crystal & system & method & remark & result \\
\hline
α-cristobalite SiO2(101) with 4.9 single silanols per nm² & band of the rock of CH3 bonded to N (mixed with the bend of OH bonded to Si; the higher in wavenumber of 2 such; one mode per cell) at the reacting site after the step O-HfCl3* + MeNH2 → O-HfCl2(NHMe)* + HCl (earlier: HfCl4 binds at O-H and loses Cl as HCl), 1.6 nm² cell & PBEsol & not checked against measurements; another conformer than in r2SCAN+rVV10; the product may have lower forms & infrared intensity (per cell, field normal to the surface) 14 km/mol \\
β-Si3N4(0001) with 6.0 NH2 and 6.0 NH per nm² & band of the Hf-N stretch of NH2 bonded to Hf (mixed with the rock of CH3 bonded to N; 2 modes per cell) at the reacting site before the step N-Hf(NH2)(NMe2)2* + NH3 → N-Hf(NH2)2(NMe2)* + HNMe2 (earlier: Hf(NMe2)4 binds at N-H and loses NMe2 as HNMe2, then NH3 replaces the grafted group's NMe2 with NH2, releasing HNMe2), 1.5 nm² cell & PBEsol & not checked against measurements; less sure, as it couples to atoms that were held; rough, from few k-points & infrared intensity (per cell, summed over both in-plane directions) 99 km/mol \\